Simulation summary

As_Si point defect near the Si4O5N2/Si(001) interface, 1.6 Å from interface 2 in a-Si4O5N2, coordinated by 1 N and 3 O by HSE (remark: one site in one model; includes a wider rearrangement of the stack; this method missed its lab check) → ε_vert(-1→0) − EV(Si) 0.69 eV, Franck-Condon relaxation energy in charge state 0 after the vertical transition from -1 0.42 eV, mass-weighted structural difference between the equilibrium geometries in charge states 0 and -1 2.7 amu^½ Å
near-interface Si vacancy at SiO2 on Si(001) (model 3), 7.6 Å from interface 1 into the Si, bonded to 4 Si atoms by HSE (remark: one site in one model; this method missed its lab check; includes rebonding) → ε_vert(-1→-2) − EV(Si) 1.33 eV, Franck-Condon relaxation energy in charge state -2 after the vertical transition from -1 0.38 eV, ε_vert(-2→-1) − EV(Si) 0.80 eV, Franck-Condon relaxation energy in charge state -1 after the vertical transition from -2 0.15 eV, mass-weighted structural difference between the equilibrium geometries in charge states -1 and -2 8.6 amu^½ Å
Si-site vacancy close to the interface of a HfO2/SiO2 bilayer on Si(001), Si region, 7.2 Å from its upper (001) boundary with SiO2 (interface no. 1), 4 Si in the site's first coordination shell by HSE (remark: one site in one model; the defect moves or rebonds away from this site; this method missed its lab check; includes rebonding) → ε_vert(-1→-2) − EV(Si) 1.15 eV, Franck-Condon relaxation energy in charge state -2 after the vertical transition from -1 0.20 eV, ε_vert(-2→-1) − EV(Si) 0.68 eV, Franck-Condon relaxation energy in charge state -1 after the vertical transition from -2 0.27 eV, mass-weighted structural difference between the equilibrium geometries in charge states -1 and -2 3.9 amu^½ Å